| Crystal | Space group | Functional | Result | lab value |
|---|---|---|---|---|
| Sc$_4$TeSe$_4$ | I4/m | DFT (r2SCAN) | total magnetic moment per atom 0.00 μB/atom | - |
| ReB2-type ruthenium diboride | P6$_3$/mmc | DFT (r2SCAN) | ρ$_{calc}$ 7.66 g/cm3; energy relative to the most stable decomposition products 16 meV per atom; atomization energy per atom 6.52 eV/atom; Fermi-level density of states 0.35 per eV per atom | RuB2 (Pmmn): density 7.567 g/cm³ (X-ray) |
| Th3ZrO8 | Pm-3m | DFT (r2SCAN) | volume per atom 13.7 A^3/atom | - |
| Li2ZnSnSe4 | I-4 | r²SCAN+rVV10 | ρ$_{calc}$ 4.38 g/cm3; energy relative to the most stable decomposition products -17 meV per atom; atomization energy per atom 3.34 eV/atom | Li2ZnSnSe4 (monoclinic, Pc): density 4.362 g/cm³ (calculated from X-ray cell) |